DFT results

When a C atom (bonded to 3 Si at 2.00 to 2.01 Å; 0.0 Å from the defect's centre; 0.3 Å into the amorphous SiO2 from the interface at the Si face (0001) of 4H-SiC) at a C dangling bond (backed by three Si, a C adatom on the hollow site) (charge +1; 0.3 Å into the amorphous SiO2 from the interface at the Si face (0001) of 4H-SiC) in a stack of SiO2 on 4H-SiC(0001) and (000-1) (model 4) is calculated with HSE (remark: one small model of the interface), the IAO partial charge on C in the ground state is -0.44 e.